{"compound": "HfGe₃O₈", "space_group": "P2/m", "method": "DFT (r2SCAN)", "lowest optical phonon at the zone centre (negative if imaginary) [cm⁻¹]": 113.9, "mean lattice thermal conductivity at 300 K [W/(m K)]": 20.96, "mean lattice thermal conductivity at 300 K with a single isotope of each element [W/(m K)]": 21.39}
{"compound": "ordered W₀.₅Mo₀.₅Rh", "space_group": "Cmmm", "method": "MS2", "remark": "doubtful", "mean Fermi velocity [10⁵ m/s]": 6.328}
{"compound": "PtPdNi2Si2", "space_group": "P4mm", "method": "DFT (LDA)", "density of states within about 0.2 eV of the Fermi level [states/eV per atom]": 0.157}
{"compound": "MnCo₂Ga₃", "space_group": "P4/mmm", "system": "-1.2% biaxial strain parallel to (110)", "method": "HLE17", "net moment [μB/atom]": 0.7}
{"compound": "Zn4Te3Se", "space_group": "P-43m", "method": "DFT (LDA)", "energy of formation [eV/atom]": -0.5}
{"compound": "ordered Sn₀.₂₅Ge₀.₇₅O₂", "space_group": "Immm", "method": "GAM", "remark": "doubtful: it includes the strain energy of another functional's geometry", "energy of mixing from GeO2 and SnO2 in the P42/mnm structure [meV/atom]": 38.31}
{"compound": "Ru₂Al₃", "space_group": "I4/mmm", "system": "shear strain of +3.38% between the [100] and [001] directions", "method": "v2-sregTM", "density of states within about 0.2 eV of the Fermi level [states/eV per atom]": 0.264}
{"compound": "PbZnSn₂Se₄", "space_group": "Pmmm", "method": "hybrid DFT (HSE06)", "calculated band gap [eV]": 0.0}